First-principles data

| Formula | Symmetry | Case | Method | Remark | Result |
|---|---|---|---|---|---|
| orthorhombic Ni<sub>5</sub>Al<sub>3</sub> intermetallic | No. 65 | native Ni interstitial (Ni<sub>i</sub>), axes labelled so that a is shorter than b | r2SCAN meta-GGA | not checked against measurements | activation volume of migration along the b axis 0.7 Å³; Vineyard attempt frequency along b 4.5 THz; modulus of the imaginary phonon frequency at the saddle-point configuration, jump along [010] 3.0 THz |
| dried amorphous SiO2, with strained, exposed Si and 1.4 free OH per nm² | - | F atom (bonded to Hf, and to Si of the surface) of intact adsorbed HfF4, coverage 0.69 per nm² | r2SCAN ΔSCF on r2SCAN+rVV10 geometries | not checked against measurements; one small patch, and a learned potential made the glass; the surface is metastable, as it has a lower form; partly dissociated, with a bond stretched by over 18%; at best metastable, as a reacted form is lower | F 1s core-level shift with respect to Hf-bound F in gaseous HfF<sub>4</sub> 0.19 eV; initial-state contribution to the F 1s core-level shift relative to F bonded to Hf in gas-phase HfF<sub>4</sub> 0.84 eV; final-state contribution to the F 1s core-level shift relative to F bonded to Hf in gas-phase HfF<sub>4</sub> -0.65 eV |
| reaction CH<sub>2</sub>(SiH<sub>3</sub>)<sub>2</sub>(g) + e⁻ → CH<sub>2</sub>SiH<sub>3</sub>⁺(g, rearranged) + SiH<sub>3</sub>(g) + 2e⁻ | - | parent molecule: 1,3-disilapropane | r2SCAN-D4//ωB97X-D3(BJ) | not checked against measurements | minimum energy thermochemically required for the reaction at 0 K 10.56 eV |
| binding of Cl⁻ to [RhCl(H2O)5]²⁺ in aqueous solution to form [RhCl2(H2O)4]⁺ and H2O | - | - | ωB97M-V/SMD//B3LYP-D4 with 12 explicit outer waters plus a DLPNO-CCSD(T) correction found without them | the same calculation in ωB97M-V/SMD missed its lab check; the method's mean absolute error on like measurements is 2.3 log units | base-10 logarithm of the binding constant K at 25 °C 4.2 |
| cubic Al<sub>3</sub>Sc (scandium trialuminide) | No. 221 | W dopant on an Al site (W<sub>Al</sub>) | RPBE + defect scattering theory | not checked against measurements | specific residual resistivity (dilute limit) 27.1 μΩ cm per at.% |
| tetragonal TiAlN<sub>2</sub> (titanium aluminum nitride) | No. 141 | migration of the H interstitial | RPBE on rescaled r2SCAN geometries | not checked against measurements; by separate channels that join only at a higher energy | E<sub>m</sub> in the (001) plane (w/o ZPE) 0.28 eV; diffusion barrier in the (001) plane with r2SCAN zero-point correction 0.20 eV |
| CH<sub>3</sub>OH(a) → CH<sub>3</sub>(a) + OH(a) on Rh(111) precovered with 9.9 × 10¹⁴ CO/cm² | - | 1.01 nm² of surface per periodic cell | harmonic transition-state theory on RPBE//rev-vdW-DF2 | the barrier may be too high, as the path starts above the reactants' lowest state | log10 of the reverse rate constant in s⁻¹ at 300 °C, per site at unit coverages 2.2; log10 of the probability of reaction per impinging gas molecule at 300 °C, provided the layer does not block it -27.8 |
| a 6-atom Bi cluster on Ti(0001) | - | unreacted with the surface | RPBE | the same calculation in r2SCAN+rVV10 missed its lab check; a larger cell may hold a lower, longer shape; the slab's magnetism may be an artefact | energy of the heaped or upright form less the flat-lying form 5.31 eV |
| elementary step Al(C<sub>2</sub>H<sub>5</sub>)<sub>2</sub>* + IrF<sub>6</sub>* → Al(C<sub>2</sub>H<sub>5</sub>)<sub>2</sub>F* + IrF<sub>5</sub>* on Al/Ir-terminated IrAl(110) | - | - | harmonic transition-state theory on RPBE//rev-vdW-DF2 | the surface itself rearranges | log10 of the forward reaction rate per site in s⁻¹ at unit coverages and 200 °C 13.0; log10 of the forward reaction rate per site in s⁻¹ at unit coverages and 300 °C 13.1; log10 of the forward reaction rate per site in s⁻¹ at unit coverages and 400 °C 13.1 |
| InGaZnO<sub>4</sub> in the amorphous phase | - | O atom (bonded to 2 In and 1 Ga; 3.11 Å from the defect) at an O vacancy (charge 0; the missing O was bonded to 3 In and 1 Zn; nearest metals Zn at 1.6 Å, In at 2.0 Å, In at 2.3 Å, In at 2.5 Å and Zn at 3.0 Å) | r2SCAN meta-GGA | not checked against measurements; a learned potential made the glass; with the core hole its sign may differ | initial-state ΔBE(O 1s) vs. the O mean in the defect-free film 0.15 eV; O 1s binding energy shift in the initial-state approximation, relative to the same atom without the defect 0.25 eV |
| the reaction Ir(cyclo[CCHCHCHCH])(cod)* → Ir(cod)* + cyclo[CCHCHCHCH]* on Ir(111) | - | cod: 1,5-cyclooctadiene | optB88-vdW//rev-vdW-DF2 | the same calculation in rev-vdW-DF2 missed its lab check; the saddle has no imaginary mode on a rigid slab | activation energy (E<sub>a</sub>) relative to the adsorbed reactant state 0.54 eV |
| SiH<sub>3</sub>(NiPr<sub>2</sub>) on the bare InP(110) surface | - | molecular adsorbate, areal density 0.68 nm⁻² | rev-vdW-DF2//r2SCAN+rVV10 | the same calculation in r2SCAN+rVV10 missed its lab check | adsorption energy (negative if bound) -0.70 eV |
| OH-terminated amorphous Ta<sub>2</sub>O<sub>5</sub> (4.7 OH nm⁻²) | - | reaction C3H9OSi* + H2 → C3H10OSi + H* at a full inhibitor layer of (dimethylamino)trimethylsilane (bound by SiMe3(NMe2) + H* → SiC3H9* + C2H7N; 3.9 per nm²), cell footprint 1.27 nm² | rev-vdW-DF2//r2SCAN+rVV10 | r2SCAN+rVV10 missed its lab check on layers' densities and losses; one patch of a glass that a learned potential made; the slab has a lower form | E<sub>TS</sub> − E<sub>IS</sub>, with the adsorbed state as initial state (IS) 1.62 eV; apparent activation energy relative to the separated reactants 1.55 eV; reaction energy from the separated reactants to the adsorbed products 1.52 eV; ΔE<sub>rxn</sub> (separated reactants → separated products) 1.90 eV; reaction energy from the separated reactants to the separated products, with the surface annealed 1.38 eV; reaction energy for desorption of the gaseous product 0.37 eV |
| the aqueous oxidation of the Si-Si bond of Si(SiH3)F2-SiH3 (a cluster model of silicon) by H2O2 with HCl | - | 3 further explicit waters, etchant at 1 mol/L, its parts already together, multistep oxidation | PBE0-D3(BJ)/SMD//B3LYP-D4 | this method missed its lab check | ΔG<sub>RC</sub> relative to isolated reactants (T = 25 °C) 21.1 kJ/mol; G<sub>rel</sub> of the intermediate (adduct, 25 °C, separated reactants as reference) 53.0 kJ/mol; Gibbs free energy change from the separate reactants to transition state 2 (Si–O bond formation, Si–Si and O–O bond rupture, H transfer) at 25 °C 70.5 kJ/mol; ΔG(separated reactants → product complex) at 25 °C -514.9 kJ/mol |
| non-crystalline SiC hydrogenated to 42 at.% H (cell formula Si<sub>40</sub>C<sub>44</sub>H<sub>60</sub>) | - | one CH4 molecule, most stable site in a single supercell, center 2.69 Å from the nearest unperturbed host atom, shortest guest–host distance d(H–H) = 2.19 Å, static | r2SCAN+rVV10 | the glass is a bond-switching model | 13th highest guest harmonic frequency in the frozen-host approximation 100 1/cm; 14th highest guest harmonic frequency in the frozen-host approximation 70 1/cm |
| polar Pca2₁ Hf<sub>0.5</sub>Zr<sub>0.5</sub>O<sub>2</sub> containing Gd on 6.25% of cation sites together with compensating O-site vacancies on 1.56% of O sites | - | (111) film, -1% biaxial strain, Hf<sub>15</sub>Zr<sub>15</sub>Gd<sub>2</sub>O<sub>63</sub> SQS cell, homogeneous polarization switching via the tetragonal phase | DFT-LDA | not checked against measurements; the tetragonal structure is distorted | polarization switching barrier 47.0 meV per formula unit; relative energy of the reversed state (initial state = 0, dopants not redistributed) 22.3 meV per formula unit; P<sub>s</sub> along c (ΔP/2) 52.7 μC/cm² |
| W on Ta's site in amorphous Ta4N5 | - | mean over sites | PBEsol on r2SCAN geometries | not checked against measurements; a learned potential made the glass | site-substitution energy against elemental bulk W and Ta 1.63 eV |
| hydroxylated monoclinic ZrO2(-111), with 4.5 bridging OH per nm² | - | reaction (O)2Zr(C5H5)(NMe2)* + H2O → (O)2Zr(C5H5)(OH)* + HNMe2 (co-reactant's ligand exchange; following O-H* + ZrCp(NMe2)3 → O-Zr(C5H5)(NMe2)2* + HNMe2 and then O-H* + O-Zr(C5H5)(NMe2)2* → (O)2Zr(C5H5)(NMe2)* + HNMe2; the grafted Zr is bonded to three O of the surface), 1.33 nm² cell | rev-vdW-DF2//r2SCAN+rVV10 | not checked against measurements | pre-reaction adsorption energy, negative when bound -1.00 eV; ΔE<sub>rxn</sub> from the separated reactants to the separated products -0.37 eV; energy change from the separated reactants to the separated products, at the energetically preferred site found -0.63 eV; energy of the adsorbed products relative to the separated reactants, before desorption -1.55 eV; energy cost of desorbing the gaseous product from the surface 1.17 eV |
| In-Ga-Zn oxide (amorphous, 1:2:1 metal atomic ratio) | - | O atom (bonded to 1 In, 2 Ga and 1 Zn; 2.72 Å from the defect) at interstitial H (charge -1; as a hydroxyl; nearest metals In at 2.5 Å, In at 2.6 Å, In at 2.6 Å, Ga at 2.9 Å and In at 3.0 Å) | r2SCAN meta-GGA | such values missed their lab check; a learned potential made the glass; it may ionize in a larger cell; metals trap two of the electrons, and in HSE06 such forms are almost never as stable as charge +1; includes a lasting rearrangement of the glass | C_Q (e²qQ/h) of ¹⁷O 3.22 MHz; asymmetry parameter of the nuclear quadrupole interaction 0.68 |
| single Sn dopant replacing a host atom 3.9 Å under the Pd(100) surface | - | - | BEEF-vdW on rescaled rev-vdW-DF2 geometries | the same calculation in rev-vdW-DF2 missed its lab check on pure metals | Sn-for-Pd substitution energy vs. α-Sn(s) and Pd(s) -2.25 eV |
| rebonded SB steps on clean Si(001)-(2×1) | - | reaction GeH4(g) → GeH3* + H* (dissociative adsorption) at two neighbouring rebonded atoms at a step's foot (bare Si and bare Si), cell cross-section 4.73 nm² parallel to the surface | HSE06-D3(BJ)//r2SCAN+rVV10 | r2SCAN+rVV10 missed its lab check on barriers; other bonds change too; the steps were kept buckled, though a level form with spins is lower in some methods | surface reaction barrier from the adsorbed reactant, E<sub>act</sub> 0.31 eV |
| gas-phase dissociation AlH2(iPr) → AlH2 + iPr | - | - | ωB97M-V//ωB97X-D3(BJ) | not checked against measurements | BDE at 0 K 3.08 eV |
| an adlayer of chd on Ru(0001) | - | 1.02 nm² cell, chd: 1,3-cyclohexadiene | r2SCAN+rVV10//rev-vdW-DF2 | not checked against measurements | coverage-averaged adsorption energy at 2.0/nm², per adsorbate, negative when stable -2.66 eV; coverage-averaged adsorption energy at 2.9/nm², per adsorbate, negative when stable -2.48 eV |
| isolated system of one neutral sulfur atom and one neutral calcium atom | - | lowest unrestricted SCF solution located | scalar-relativistic r2SCAN | - | spin-squared expectation value ⟨S²⟩ at 0.15 Å 2.03; spin-squared expectation value ⟨S²⟩ at 0.2 Å 2.05; spin-squared expectation value ⟨S²⟩ at 0.25 Å 2.02; spin-squared expectation value ⟨S²⟩ at 0.3 Å 2.00; spin-squared expectation value ⟨S²⟩ at 0.35 Å 2.00; spin-squared expectation value ⟨S²⟩ at 0.4 Å 2.00 |